Within HSE06 on r2SCAN geometries, a Zn atom (bonded to 5 O; 3.02 Å from the defect) at an O vacancy holding one H (charge +1; as H on metal; the missing O was bonded to 3 In and 1 Zn; nearest metals Zn at 1.8 Å, In at 2.2 Å, In at 2.3 Å, In at 2.5 Å and Zn at 3.0 Å) in InGaZnO4 with an amorphous structure (remark: such values missed their lab check; a learned potential made the glass) is found to have a ⁶⁷Zn quadrupole coupling C_Q (eQV_zz/h) of 17.7 MHz.